DFT results

With DFT-r2SCAN, we obtain for CaRu2GaP in I4mm a real part of the relative permittivity at 633 nm of 4.5 and an absorptive part ε_2 of the complex permittivity for 633 nm light of 15.
With DFT-r2SCAN, we obtain for Mg6Pd5Bi in Immm a real part of the relative permittivity at 633 nm of -13 and an absorptive part ε_2 of the complex permittivity for 633 nm light of 15.
Calculations on Ca₂RuIrGe₂ in Ibam with DFT-r2SCAN yield a real part of the relative permittivity at 633 nm of 3.5 and an absorptive part ε_2 of the complex permittivity for 633 nm light of 17.
Calculations on BaCa₃Rh in Imm2 with DFT-r2SCAN yield a real part of the relative permittivity at 633 nm of -3.6 and an absorptive part ε_2 of the complex permittivity for 633 nm light of 9.1.
With DFT-r2SCAN, we obtain for MnInCr₄S₈ in F-43m a real part of the relative permittivity at 633 nm of 9.0 and an absorptive part ε_2 of the complex permittivity for 633 nm light of 2.8.
Calculations on Tb₄HfAl₁₅ in R-3m with DFT-r2SCAN yield a real part of the relative permittivity at 633 nm of 1.1 and an absorptive part ε_2 of the complex permittivity for 633 nm light of 26.
With DFT-r2SCAN, we obtain for Ba₃In₁₁ in Immm a real part of the relative permittivity at 633 nm of -7.9 and an absorptive part ε_2 of the complex permittivity for 633 nm light of 24.
With DFT-r2SCAN, we obtain for Zr₂PdCu in P4/mmm a real part of the relative permittivity at 633 nm of -7.5 and an absorptive part ε_2 of the complex permittivity for 633 nm light of 14.
With DFT-r2SCAN, we obtain for Mg₂Pd₃Sn₂ in R3m a real part of the relative permittivity at 633 nm of -10 and an absorptive part ε_2 of the complex permittivity for 633 nm light of 6.0.
With DFT-r2SCAN, we obtain for PtCu4Au5 in P4/mmm a real part of the relative permittivity at 633 nm of -11 and an absorptive part ε_2 of the complex permittivity for 633 nm light of 11.
Calculations on LaAu₂Zn₄ in P4₂/mnm with DFT-r2SCAN yield a real part of the relative permittivity at 633 nm of -8.3 and an absorptive part ε_2 of the complex permittivity for 633 nm light of 23.
With DFT-r2SCAN, we obtain for ZrIr2 in Fd-3m a real part of the relative permittivity at 633 nm of -2.3 and an absorptive part ε_2 of the complex permittivity for 633 nm light of 44.
Calculations on Mg₂Ir₃Zn₆ in C2/m with DFT-r2SCAN yield a real part of the relative permittivity at 633 nm of -0.24 and an absorptive part ε_2 of the complex permittivity for 633 nm light of 14.
With DFT-r2SCAN, we obtain for SrZnSi in P-6m2 a real part of the relative permittivity at 633 nm of 3.4 and an absorptive part ε_2 of the complex permittivity for 633 nm light of 19.
Calculations on NbVWMo in F-43m with DFT-r2SCAN yield a real part of the relative permittivity at 633 nm of -0.89 and an absorptive part ε_2 of the complex permittivity for 633 nm light of 27.
Calculations on Y₂ScRh₄Ge₃ in P-4m2 with DFT-r2SCAN yield a real part of the relative permittivity at 633 nm of 5.8 and an absorptive part ε_2 of the complex permittivity for 633 nm light of 17.
Calculations on La₄MgAg₅ in P4/mmm with DFT-r2SCAN yield a real part of the relative permittivity at 633 nm of -7.6 and an absorptive part ε_2 of the complex permittivity for 633 nm light of 16.
With DFT-r2SCAN, we obtain for L21 HoCu₂In a real part of the relative permittivity at 633 nm of 1.7 and an absorptive part ε_2 of the complex permittivity for 633 nm light of 16.
Calculations on Sr₂ZrPt₄Ga₃ in P-4m2 with DFT-r2SCAN yield a real part of the relative permittivity at 633 nm of -5.8 and an absorptive part ε_2 of the complex permittivity for 633 nm light of 13.
With DFT-r2SCAN, we obtain for AgZn₃Al in Cm a real part of the relative permittivity at 633 nm of -27 and an absorptive part ε_2 of the complex permittivity for 633 nm light of 22.
With DFT-r2SCAN, we obtain for LaYAu2Si2 in P-3m1 a real part of the relative permittivity at 633 nm of -3.1 and an absorptive part ε_2 of the complex permittivity for 633 nm light of 15.
With DFT-r2SCAN, we obtain for Ru₆Al₅Si in Cmmm a real part of the relative permittivity at 633 nm of -1.8 and an absorptive part ε_2 of the complex permittivity for 633 nm light of 2.9.
With DFT-r2SCAN, we obtain for MgPt6Al5 in C2/m a real part of the relative permittivity at 633 nm of -7.8 and an absorptive part ε_2 of the complex permittivity for 633 nm light of 13.
With r2SCAN+rVV10, we obtain for La₅Bi₄Se in Immm a real part of the relative permittivity at 633 nm of 9.6 and an absorptive part ε_2 of the complex permittivity for 633 nm light of 9.4.
With DFT-r2SCAN, we obtain for Y₃NiAl₃Sn₂ in P-62m a real part of the relative permittivity at 633 nm of 5.0 and an absorptive part ε_2 of the complex permittivity for 633 nm light of 20.
Calculations on Nd2Ni5B4 in C2/m with DFT-r2SCAN yield a real part of the relative permittivity at 633 nm of -1.7 and an absorptive part ε_2 of the complex permittivity for 633 nm light of 17.
Calculations on NiAu₂Zn₂ in C2/m with DFT-r2SCAN yield a real part of the relative permittivity at 633 nm of -7.4 and an absorptive part ε_2 of the complex permittivity for 633 nm light of 21.
With DFT-r2SCAN, we obtain for AgAu4In in C2/m a real part of the relative permittivity at 633 nm of -15 and an absorptive part ε_2 of the complex permittivity for 633 nm light of 8.4.
Calculations on Ta₂IrAu in P4/mmm with DFT-r2SCAN yield a real part of the relative permittivity at 633 nm of -1.4 and an absorptive part ε_2 of the complex permittivity for 633 nm light of 20.
Calculations on Ba₂Au₅Ge₂ in P4/mmm with DFT-r2SCAN yield a real part of the relative permittivity at 633 nm of -1.0 and an absorptive part ε_2 of the complex permittivity for 633 nm light of 9.6.
Calculations on V6CrSi in Pm-3 with DFT-r2SCAN yield a real part of the relative permittivity at 633 nm of -3.8 and an absorptive part ε_2 of the complex permittivity for 633 nm light of 30.
Calculations on La2Ga2Al5 in P4/mmm with DFT-r2SCAN yield a real part of the relative permittivity at 633 nm of 1.4 and an absorptive part ε_2 of the complex permittivity for 633 nm light of 43.